First-principles data

1. B2 ZrRu: GGA-PBE density of states within about 0.4 eV of the Fermi level 0.369 states/eV per atom
2. NiFe (R-3m): GGA-PBEsol density of states within about 0.4 eV of the Fermi level 1.018 states/eV per atom, spin polarisation near the Fermi level -45.26 %, largest spin moment on one atom 2.501 μB [experiment: Fe0.5Ni0.5 (alloy, Fm-3m): ordered moment = 2.54 μB (single crystal, for Fe, 300 K, disordered, neutron scattering)]